formula & space group & theory & result \\
\hline
(H3O)MgZr2(HSO4)(SO4)5·3H2O & #1 & r2SCAN+rVV10 & bulk modulus B_0 28 GPa \\
SnNi4Zr & #216 & DFT (r2SCAN) & crystallographic density D_x 9.11 g/cm^3; decomposition energy ΔE_d (compound minus competing phases) 29 meV atom⁻¹; cohesive energy 4.95 eV atom⁻¹; total density of states (TDOS) at E_F 0.83 per eV per atom \\
BeCd3Te4 & #121 & DFT (r2SCAN) & clamped-ion permittivity ε_∞ computed with the r2SCAN functional 7.44 \\
Sc5GeTe4 & #87 & DFT (r2SCAN) & net magnetization 0.00 Bohr magnetons per atom \\